amorphous HfO2 with 6.7 OH per nm², tetrakis(dimethylamido)hafnium adsorbed on a full inhibitor layer of trimethoxy(propyl)silane (bound by Si(nPr)(OMe)3 + H* → SiC5H13O2* + CH4O; 2.5 per nm²), less one molecule per cell,, 1.19 nm² cell
functional: transition-state theory on optB88-vdW//r²SCAN+rVV10
remark: not checked against measurements; one patch of a glass that a learned potential made; with estimated vibrations
activation energy of non-dissociative desorption at 250 °C (Arrhenius): 1.08 eV
log10 of the first-order rate constant for molecular desorption in s⁻¹ at 150 °C: 6.2
log10 of the first-order rate constant for molecular desorption in s⁻¹ at 250 °C: 8.7
log10 of the first-order rate constant for molecular desorption in s⁻¹ at 350 °C: 10.3

clean TiN (100) facet, benzenethiol adsorbed, supercell area of 1.16 nm²
functional: transition-state theory on rev-vdW-DF2//r²SCAN+rVV10
remark: not checked against measurements
activation energy of non-dissociative desorption at 250 °C (Arrhenius): 0.93 eV
log10 of the first-order rate constant for molecular desorption in s⁻¹ at 150 °C: 6.3
log10 of the first-order rate constant for molecular desorption in s⁻¹ at 250 °C: 8.4
log10 of the first-order rate constant for molecular desorption in s⁻¹ at 350 °C: 9.9
log10 of the first-order rate constant for molecular desorption in s⁻¹ at 450 °C: 10.9

methylated amorphous SiO2 with 2.8 × 10¹⁴ Si-CH3/cm² and 1.4 × 10¹⁴ OH/cm² (SiOCH model), 1,3-dimethylimidazol-2-ylidene adsorbed, supercell area of 1.45 nm²
functional: transition-state theory on optB88-vdW//r²SCAN+rVV10
remark: not checked against measurements; one patch of a glass that a learned potential made; the slab may have a lower form
activation energy of non-dissociative desorption at 250 °C (Arrhenius): 1.31 eV
log10 of the first-order rate constant for molecular desorption in s⁻¹ at 150 °C: 1.7
log10 of the first-order rate constant for molecular desorption in s⁻¹ at 250 °C: 4.7
log10 of the first-order rate constant for molecular desorption in s⁻¹ at 350 °C: 6.7
log10 of the first-order rate constant for molecular desorption in s⁻¹ at 450 °C: 8.1

bare Mo(110) slab, MoO2Cl2 adsorbed on a full inhibitor layer of 1,3-dimethylimidazol-2-ylidene (bound by IMe → C5H7N2* + ½ H2; 2.6 per nm²), supercell area of 1.54 nm²
functional: transition-state theory on r²SCAN+rVV10
remark: not checked against measurements; the inhibitors move aside, over an unknown barrier; with estimated vibrations
activation energy of non-dissociative desorption at 400 °C (Arrhenius): 1.68 eV
log10 of the pre-exponential factor for molecular desorption in s⁻¹ at 400 °C: 18.2
log10 of the first-order rate constant for molecular desorption in s⁻¹ at 250 °C: 1.9
log10 of the first-order rate constant for molecular desorption in s⁻¹ at 400 °C: 5.6
log10 of the first-order rate constant for molecular desorption in s⁻¹ at 550 °C: 7.9

hydroxylated m-ZrO2(-111), bridging OH coverage 4.5 nm⁻², bis(ethylcyclopentadienyl)ruthenium adsorbed on a full inhibitor layer of aniline (bound by aniline + OH* → C6H6N* + H2O; 2.3 per nm²), supercell area of 1.33 nm²
functional: transition-state theory on HSE06-D3(BJ)//r²SCAN+rVV10
remark: not checked against measurements; with estimated vibrations
activation energy of non-dissociative desorption at 250 °C (Arrhenius): 1.00 eV
log10 of the first-order rate constant for molecular desorption in s⁻¹ at 150 °C: 6.3
log10 of the first-order rate constant for molecular desorption in s⁻¹ at 250 °C: 8.6
log10 of the first-order rate constant for molecular desorption in s⁻¹ at 350 °C: 10.1

amorphous Si3N4 with surface densities of 4.3 NH2 and 4.3 NH per nm², p-toluidine adsorbed, supercell area of 1.16 nm²
functional: transition-state theory on rev-vdW-DF2//r²SCAN+rVV10
remark: not checked against measurements; one patch of a glass that a learned potential made; the slab has a lower form
activation energy of non-dissociative desorption at 250 °C (Arrhenius): 0.71 eV
log10 of the first-order rate constant for molecular desorption in s⁻¹ at 150 °C: 9.5
log10 of the first-order rate constant for molecular desorption in s⁻¹ at 250 °C: 11.1
log10 of the first-order rate constant for molecular desorption in s⁻¹ at 350 °C: 12.2
log10 of the first-order rate constant for molecular desorption in s⁻¹ at 450 °C: 13.0

a-TiO2 slab with 4.1 surface OH per nm², TiCl4 adsorbed on a full inhibitor layer of bis(dimethylamino)dimethylsilane (bound by SiMe2(NMe2)2 + H* → SiC4H12N* + C2H7N; 2.0 per nm²), less one molecule per cell,, supercell area of 1.46 nm²
functional: transition-state theory on optB88-vdW//r²SCAN+rVV10
remark: not checked against measurements; one patch of a glass that a learned potential made; with estimated vibrations
activation energy of non-dissociative desorption at 250 °C (Arrhenius): 1.07 eV
log10 of the first-order rate constant for molecular desorption in s⁻¹ at 150 °C: 4.3
log10 of the first-order rate constant for molecular desorption in s⁻¹ at 250 °C: 6.8
log10 of the first-order rate constant for molecular desorption in s⁻¹ at 350 °C: 8.4

amorphous Al2O3 with 7.2 OH per nm², FC6H4NH2 adsorbed, 1.11 nm² cell
functional: transition-state theory on ωB97M-V//r²SCAN+rVV10
remark: not checked against measurements; one patch of a glass that a learned potential made; the slab has a lower form
activation energy of non-dissociative desorption at 250 °C (Arrhenius): 1.40 eV
log10 of the first-order rate constant for molecular desorption in s⁻¹ at 150 °C: 1.7
log10 of the first-order rate constant for molecular desorption in s⁻¹ at 250 °C: 4.9
log10 of the first-order rate constant for molecular desorption in s⁻¹ at 350 °C: 7.0
log10 of the first-order rate constant for molecular desorption in s⁻¹ at 450 °C: 8.6